Simulation summary

cupric oxide (space group P4<sub>2</sub>/mmc), (101) surface, film thickness 10.1 Å; PBEsol; work function: 5.5 eV [measured: CuO (C2/c): work function = 5.34 eV (photoelectric threshold of semiconductor, surface possibly not fully clean)]
tetrapalladium sulfide (space group P-42<sub>1</sub>c), (100) surface, film thickness 5.1 Å; r2SCAN; work function: 5.1 eV
intermetallic MgTiAgTl (space group F-43m), (110) surface, film thickness 9.6 Å; r2SCAN; work function: 4.2 eV
rhombohedral Sb (space group R-3m), (10-11) surface, 14.4 Å film; PBE; work function: 4.5 eV [measured: Sb (R-3m): work function = 4.55 eV (polycrystal, preferred literature value)]
intermetallic Ni<sub>2</sub>Cu<sub>3</sub> (space group C2/m), (100) surface, film thickness 7.2 Å; r2SCAN+rVV10; work function: 4.8 eV
Pd3P (space group Pnma), (010) surface, 3.7 Å film; PBE; work function: 4.4 eV
hafnium tungsten nitride HfWN<sub>2</sub> (space group P-6m2), (11-20) surface, film thickness 4.4 Å; PBEsol; work function: 4.1 eV
lanthanum copper germanide LaCu<sub>2</sub>Ge<sub>2</sub> (space group I4/mmm), (100) surface, film thickness 6.4 Å; PBE; work function: 3.9 eV
ruthenium iridium silicide RuIrSi<sub>4</sub> (space group R-3m), (11-20) surface, film thickness 3.8 Å; LDA; work function: 4.9 eV
CaMn2Pb2 (space group I4/mmm), (100) surface, 6.8 Å film; PBE (remark: not the ground state); work function: 3.5 eV
L12 Ni3Fe (space group Pm-3m), (111) surface, 8.1 Å film; PW91; work function: 5.1 eV
intermetallic Na<sub>2</sub>CdPb (space group F-43m), (110) surface, film thickness 10.6 Å; PBE; work function: 3.0 eV
intermetallic Li<sub>2</sub>Mg (space group Cmcm), (100) surface, film thickness 7.3 Å; BLYP; work function: 2.4 eV
rutile MoO2 (space group P42/mnm), (001) surface, 6.4 Å film; PBEsol; work function: 4.5 eV [measured: MoO2 (P21/c): work function = 5.9 eV (photoemission spectroscopy)]
RuPdGeSi (space group P2<sub>1</sub>), (100) surface, film thickness 9.6 Å; PBEsol; work function: 4.4 eV
yttrium monochloride (space group R-3m), 2D sheet, thickness 1 layer; r2SCAN+rVV10; work function: 4.7 eV
zirconium platinum silicide ZrPtSi<sub>2</sub> (space group Pmn2<sub>1</sub>), (100) surface, film thickness 4.1 Å; r2SCAN; work function: 4.5 eV
orthorhombic NiGe (space group Pnma), (001) surface, 5.7 Å film; LDA; work function: 4.6 eV
intermetallic ZrTi<sub>2</sub> (space group P-6m2), (11-20) surface, film thickness 11.7 Å; r2SCAN; work function: 4.3 eV
intermetallic AgAl<sub>6</sub> (space group R-3), (11-20) surface, film thickness 3.8 Å; PBE; work function: 4.5 eV
tetragonal diplatinum silicide, (101) surface, film thickness 6.6 Å; rev-vdW-DF2; work function: 5.3 eV [measured: Pt2Si (I4/mmm): work function = 5.6 eV]
tantalum niobium vanadium carbide TaNb<sub>3</sub>V<sub>2</sub>C<sub>6</sub> (space group C2/m), (100) surface, film thickness 4.6 Å; PBEsol; work function: 4.3 eV
CoNiSi4 (space group R-3m), (11-20) surface, 3.8 Å film; revPBE; work function: 4.4 eV
intermetallic Rh<sub>2</sub>Al<sub>9</sub> (space group P2<sub>1</sub>/c), (001) surface, film thickness 13.0 Å; LDA; work function: 4.3 eV